First-principles data

GW (G0W0 from r2SCAN) run on CuBSeS in P-4, 2 + 2 superlattice finished: median optical transition energy E_med = 5.955 eV
PBEsol run on NbCo₄Cu intermetallic in F-43m finished: net spin moment = 0.46 μB/atom
PBEsol run on hafnium zirconium nitride (Hf₂ZrN) in Cmmm finished: atomic volume = 17.2 Å3/atom
PBEsol run on calcium zirconium lead oxide (Ca₂ZrPbO₆) in C2/m (remark: doubtful: two programs disagree under PBEsol) finished: direction-averaged hole mass mh (harmonic mean) = 1.510 m_e
LDA run on Zr2PtCo3Si2Ge2 in Pmm2, 1 + 1 superlattice finished: mean density of states in a window of roughly ±0.4 eV centred on EF = 0.542 states/eV per atom
HISS run on HfLi₂Au₂Hg intermetallic in Cm finished: mean density of states in a window of roughly ±0.4 eV centred on EF = 0.288 states/eV per atom
MS0 run on NbW₃ intermetallic in Immm finished: calculated electronic band gap = 0.00 eV
mBEEF run on Zr2CN in P4/mmm, 1 + 1 superlattice finished: mean density of states in a window of roughly ±0.4 eV centred on EF = 0.241 states/eV per atom
PBEsol run on barium silver iridium sulfide (Ba₂AgIrS₄) in Amm2, 2/2 SL finished: atomic volume = 24.7 Å3/atom
PBEsol run on Ga₂ZnIr₂Co₂Fe in P4mm, 1/1 SL finished: mean density of states in a window of roughly ±0.4 eV centred on EF = 0.470 states/eV per atom, spin polarization near the Fermi level = -12.11 %, highest spin moment of any atom = 2.814 Bohr magnetons, MCA energy (positive for easy-axis anisotropy) = -0.211 meV/atom, uniaxial magnetocrystalline anisotropy constant Ku (positive for easy axis) = -2.734 MJ/m³, orbital part of the moment on the most strongly magnetic element = 0.064 Bohr magnetons
MACE-MPA-0 (machine-learned potential) run on YBiIn2O6 in P-3m1, 1 + 1 superlattice finished: elastic Debye temperature θD = 370.9 K
LDA run on Ru₂NiAl intermetallic in Fm-3m finished: mean density of states in a window of roughly ±0.4 eV centred on EF = 1.052 states/eV per atom
r²SCAN run on Nb3Ti2Mo2 in R-3m finished: crystallographic density Dx = 7.961 g/cm3, mean nearest-neighbor separation = 2.656 Å, lattice parameter along the a axis = 4.607 Å, lattice constant c = 19.29 Å, average bond length from Ti to its 14 closest atoms = 2.986 Å
MACE-MPA-0 (machine-learned potential) run on ruthenium aluminum germanide (Ru₆Al₅Ge) in Cmmm finished: bulk modulus B0 = 202 GPa
r²SCAN run on PrSCl in P4/nmm finished: highest spin moment of any atom = 1.870 Bohr magnetons
r²SCAN run on Pd2Pt2NiCu3 in P4/mmm, 2 + 2 superlattice finished: mean density of states in a window of roughly ±0.4 eV centred on EF = 0.752 states/eV per atom, spin polarization near the Fermi level = -28.65 %, highest spin moment of any atom = 1.101 Bohr magnetons, orbital part of the moment on the most strongly magnetic element = 0.074 Bohr magnetons
MACE-MPA-0 (machine-learned potential) run on LuVCo₄ intermetallic in F-43m finished: VRH Poisson's ratio = 0.397, isotropic aggregate VP = 3.817 km/s, transverse acoustic velocity vT in polycrystalline form = 1.576 km/s, elastic Debye temperature θD = 222.8 K
HISS run on MnP-type PdGe in Pnma finished: calculated electronic band gap = 0.00 eV
r²SCAN run on Ni₂Cu intermetallic in P-3m1 finished: mean density of states in a window of roughly ±0.4 eV centred on EF = 0.960 states/eV per atom, spin polarization near the Fermi level = -67.16 %, highest spin moment of any atom = 0.710 Bohr magnetons
r²SCAN run on platinum palladium silicide (PtPdSi) in P4/nmm finished: E_f = -0.66 eV atom⁻¹
MS2 run on cubic Laves phase Co₂Ti finished: mean density of states in a window of roughly ±0.4 eV centred on EF = 1.296 states/eV per atom
PBEsol run on cobalt nickel palladium silicide (Co₂NiPdSi₄) in P1, 1/1 SL finished: mean density of states in a window of roughly ±0.4 eV centred on EF = 0.370 states/eV per atom
LDA run on UCo₂Ni₂Sn intermetallic in Imm2, 1/1 SL finished: mean density of states in a window of roughly ±0.4 eV centred on EF = 1.450 states/eV per atom
PBEsol run on Sc3BiSeS in Pmmn, 2 + 2 superlattice finished: mean density of states in a window of roughly ±0.4 eV centred on EF = 0.518 states/eV per atom